First-principles data

When CuO3Sm in R-3c is calculated with r2SCAN+U with independent particles and r2SCAN+U's gap, the spread of the onset of absorption between polarisations is 0.13 eV, the electronic permittivity by independent particles is 12.17, the absorption coefficient at 589 nm is 53.99 per μm and the limiting solar efficiency of a film 30 nm thick is 18.3 %.
When Be2HP in R-3m is calculated with an optimally tuned hybrid, the calculated band gap is 2.7 eV.
We ran r2SCAN+U on the Ni4O7Si(20-21) surface in P63 (remark: may be polar) and found that its surface energy is 1.4 J/m².
We ran r²SCAN on AcAl2N3 in Cmc21 and found that its bulk modulus is 147 GPa.
When the (210) surface of WMo2Re in Fm-3m is calculated with r²SCAN, the surface energy is 3.5 J/m².
When In20O32SnZn3 in P-43m is calculated with r2SCAN+rVV10, the net moment is 0.0 μB per atom.
When CrFe2LiO8Rh2 in P43212 is calculated with r2SCAN+U, the shear modulus is 65 GPa and the Young's modulus is 176 GPa.
When Al2GaZn in P4/mmm is calculated with r2SCAN+rVV10, the net moment is 0.0 μB per atom.